First-principles data

crystal; symmetry; system; method; remark; ΔE_f [eV]
BaScAuS3; Cmcm; neutral S interstitial, 36-atom cell, from the pure elements; HSE06; doubtful: it includes the strain energy of another functional's geometry; 1.8
tavorite-type LiFeSO4F; -; neutral iron vacancy (site 1 of 2), 32-atom host supercell, chemical potentials taken from the elemental phases; PBEsol; -; -0.3
KAs4O6Br; P6/mmm, No. 191; neutral oxygen vacancy, 36-atom host supercell, chemical potentials taken from the elemental phases; MACE-MPA-0+D3(BJ) (machine-learned potential); -; 3.3
D019 Mg3Y; -; neutral magnesium on the yttrium site, Y-rich case, periodic cell with 24 atoms; r2SCAN; -; 0.9
HfTaB4; P6/mmm, No. 191; neutral tantalum vacancy, 54-atom host supercell, chemical potentials taken from the elemental phases; r2SCAN+SOC; doubtful: it includes the strain energy of another functional's geometry; 1.2
Al4ZrTiO10; Amm2; neutral O vacancy (next to 2 Al and 2 Zr), 48-atom cell, from the pure elements; HSE06; -; 6.2
Sc12GaAl3; P4/mmm; neutral Sc vacancy (site 3 of 5), 32-atom cell, from the pure elements; optPBE-vdW; doubtful: it includes the strain energy of another functional's geometry; 1.5
Hf4TiSe10; P-3m1, No. 164; neutral selenium vacancy (site 1 of 5), 45-atom host supercell, chemical potentials taken from the elemental phases; rVV10; -; 3.5
LaCu2O4; I4_1/a, No. 88; neutral oxygen vacancy, 28-atom host supercell, chemical potentials taken from the elemental phases; PBEsol; doubtful; 2.1
BaSrPtZn; R3m, No. 160; neutral barium on the strontium site, 28-atom host supercell, chemical potentials taken from the elemental phases; HSE06; doubtful: it includes the strain energy of another functional's geometry; 0.0
TlSnCl3; R-3; neutral Tl vacancy, 30-atom cell, from the pure elements; r2SCAN+rVV10; -; 2.2
ZrTi5C6; P-3m1, No. 164; neutral carbon vacancy (site 2 of 3), 48-atom host supercell, chemical potentials taken from the elemental phases; r2SCAN+rVV10; -; 1.3